Simulation summary

an independent-particle absorption spectrum (r²SCAN, shifted to HSE06's gap) predicts that CdGaSbTe (R3m) (gap: HSE06, wavelength: 589, thickness: 500) has a theoretical absorption onset relative to the band gap of 0.07 eV, a refractive index n (λ = 589 nm) of 3.82 and a birefringence (λ = 589 nm) of 0.221.
r²SCAN with the gap of HSE06, with independent particles predicts that Ruddlesden–Popper Ba3Sn2O7 has a highest principal refractive index n_max (λ → ∞) of 1.98 and an E_0 (Wemple-DiDomenico model) of 9.1 eV.
r2SCAN gives HgBeTe2 (I-42d) (temperature: 600, carriers: electrons, doping: 19) a POP share of the total electron scattering rate at 600 K (pure crystal) of 91 %, a polar optical phonon scattering rate of electrons in the pure crystal at 600 K of 139.1 per ps, an electrical conductivity at an electron concentration of 10¹⁹ cm⁻³ and 600 K (AMSET) of 46 S/cm, a CBM deformation potential E_def of 3.3 eV, an ε_inf specified in the AMSET settings of 9.5 and an ε_static as supplied to AMSET of 15.1.
r2SCAN predicts that V6MnGa (Pm-3) has a volume of 13.2 Å³ per atom.
r²SCANh predicts that monoclinic HfO2 (P21/c) has an ε_∞ of 4.34, a frequency of the softest optical mode at the Brillouin-zone center of 113 cm⁻¹ and an ω_max(Γ) with LO–TO splitting of 814 cm⁻¹. In the lab, HfO2 (phase not stated) shows an electronic permittivity of 4 (refractive index squared).
r2SCAN gives a V2Mn3Ga(10-13) slab (P-3m1) an electron work function of 4.47 eV.
r²SCAN+rVV10 gives CsYZnTe3 (Cmcm) (remark: without LO-TO splitting) a highest-frequency Γ mode without LO–TO splitting of 198 cm⁻¹.
r2SCAN predicts that CsGeTaSe3S2 (P-1) (no spin) has a volume of 29.5 Å³ per atom.
r²SCAN+D4 gives HfZrSeS5 (Pm) a B_0 of 38 GPa.
r2SCAN predicts that CaTi4O9 (P4/n) has an E_form of -3.26 eV/atom.
r2SCAN predicts that α-CuAlCl4 has an E_form of -1.40 eV/atom.
r2SCAN predicts that a Sc3SnN2(10-11) slab (P63/mmc) has a surface energy of 1.49 J/m^2.
a photodiode's simulation (drift-diffusion, with HSE06's gap and AMSET on r²SCAN's bands) predicts that Zr3WN6 (Cmc21) has a η × f_3dB of 0.00 GHz and a photodiode quantum efficiency (QE) at 430 nm of 0.00 %.
RPBE against the same mixture relaxed again gives La2ZnNiO6 (R-3) (compare: mixture) a RPBE energy relative to the mixture of competing phases of 6 meV atom⁻¹.
r2SCAN predicts that a La4SiO2(10-14) slab (R-3m) has an electron work function of 3.07 eV.
r²SCAN+DMFT at 600 K with no U on the anions, paramagnetic, from the conductivity under 0.5 eV predicts that Ti6ON5 (C2/m) has a DMFT plasma frequency from the optical conductivity below 0.5 eV of 5.81 eV.
AMSET (on r²SCAN's bands) gives Ag2TeO3 (P21/c) a photodiode electron mobility μ_n of 10.4 cm2/V·s and a photodiode hole mobility μ_h of 1.7 cm2/V·s.
r2SCAN predicts that HgCd4Te5 (I-4) has a volume of 35.2 Å³ per atom.
r²SCANh gives zinc-blende GaAs (F-43m) a theoretical direct gap E_g^dir of 1.49 eV, a theoretical fundamental gap including spin–orbit effects of 1.38 eV, a mass per unit volume of 5.31 g cm⁻³ and an E_hull (compound itself excluded from the hull) of -482 meV atom⁻¹. Measurements on it find a band gap of 1.4 eV (zincblende), a band gap of 1.42 eV (cubic, direct) and a density of 5.316 g/cm³ (zincblende, 300 K).
r²SCAN+rVV10 with the gap of HSE06, with independent particles predicts that SnIrTe (P21/c) has a k (film, λ = 248 nm) of 2.91 and an index of refraction of the film at 248 nm of 2.55.
r2SCAN gives BaCu3Se3 (Pm-3n) an E_form of -0.81 eV/atom.
Boltzmann equation in r²SCAN+U predicts that MgFeCrO4 (Imma) has a κ_C/(κ_P + κ_C) at T = 300 K (r2SCAN+U phonon BTE) of 1.33 % and a mean fractional phonon linewidth ⟨Γ/ω⟩ at T = 300 K from r²SCAN+U of 0.9 %.
Boltzmann equation in r²SCAN+rVV10 predicts that K2NiF4-type Ba2ZrO4 has a ratio of coherence conductivity κ_c to total lattice thermal conductivity κ_L at 300 K (BTE with the r2SCAN functional) of 7.57 %, a ratio of maximum to minimum directional lattice thermal conductivity at 300 K from the Boltzmann transport equation with the r2SCAN functional of 1.31, a lowest directional κ_L at 300 K (r2SCAN, phonon BTE) of 3.36 W/(m·K), an average frequency-normalised phonon linewidth at 300 K (Boltzmann transport, r2SCAN) of 4.05 % and a direction-averaged lattice thermal conductivity κ_L at 300 K from dispersion-corrected r2SCAN of 4.05 W/(m·K).
HSE06 gives KZnSb (P63/mmc) a theoretical direct gap E_g^dir of 1.33 eV.
r2SCAN predicts that NaYMgMoO6 (P21) has a volume of 11.4 Å³ per atom.
r2SCAN gives Mg5RhPb (P4/mmm) a volume of 21.1 Å³ per atom.
r2SCAN predicts that PdTe4 (Pmna) has an E_p,mid/E_p,max of the three principal plasma energies of 0.91, a solar absorptivity of a planar surface of 37 %, a visible light transmission (VLT) at 10 nm film thickness of 17 %, a LSPR quality factor −ε′/ε″ (λ = 633 nm) of 0.35, an optical reflectance for 633 nm light of 65 % and a difference in %R between polarizations (λ = 633 nm) of 16 points.
r2SCAN predicts that Rh3Zn4 (R-3) has an electron–phonon coupling constant times mean square phonon energy (r2SCAN, including any spin–orbit correction) of 49 meV² and an Allen–Dynes logarithmic average frequency of 14.0 meV.
r2SCAN predicts that La2Pd15Ag2 (R-3m) has a line resistivity at 8 nm linewidth and 300 K (square cross-section, r2SCAN with any spin-orbit coupling correction) of 74.1 μΩ-cm, a Drude relaxation time at 300 K (r2SCAN, with any spin-orbit correction) of 8.3 fs, a phonon-limited resistivity at 77 K from the Ziman formula (r2SCAN, including any spin-orbit correction) of 12.30 μΩ-cm, a bare plasma frequency from the r2SCAN functional, after any correction for spin-orbit effects of 3.16 eV, a r2SCAN phonon-limited temperature coefficient of resistivity α at 300 K with any correction for spin-orbit coupling of 0.345 % per K and a resistivity anisotropy ρ_max/ρ_min (r2SCAN, with any spin-orbit correction) of 1.21.
Boltzmann equation in r²SCAN+rVV10 predicts that In2GeTe (I-42d) has a ratio of coherence conductivity κ_c to total lattice thermal conductivity κ_L at 300 K (BTE with the r2SCAN functional) of 1.84 %, a ratio of maximum to minimum directional lattice thermal conductivity at 300 K from the Boltzmann transport equation with the r2SCAN functional of 1.15, a lowest directional κ_L at 300 K (r2SCAN, phonon BTE) of 4.90 W/(m·K), an average frequency-normalised phonon linewidth at 300 K (Boltzmann transport, r2SCAN) of 1.04 % and a direction-averaged lattice thermal conductivity κ_L at 300 K from dispersion-corrected r2SCAN of 5.4 W/(m·K).
HSE06 predicts that Tl2BaO2 (R-3m) has a theoretical direct gap E_g^dir of 2.58 eV and a theoretical fundamental gap including spin–orbit effects of 2.30 eV.
r²SCANh gives TiTaSbO6 (Cc) a net magnetization of 0.00 Bohr magnetons per atom.